a-InGaZnO4 obtained at a quenching rate of 3 K ps⁻¹, Ga atom (bonded to 5 O at 1.89 to 2.02 Å), defect-free, quenched sample 8 | LAK on r2SCAN geometries (remark: such values missed their lab check; a learned potential made the glass) | ⁷¹Ga quadrupolar coupling constant C_Q 12.0 MHz